DFT results

compound	symmetry	system	theory	result
orthorhombic NbSnO$_{4}$ (niobium tin oxide)	Cmmm	at 9 GPa	PBEsol	longest Nb bond length in the first coordination shell 2.051 Å; ΔV/V$_{0}$ -4.111 %
orthorhombic niobia	Pmm2	-	PBEsol	longest Nb bond length in the first coordination shell 2.287 Å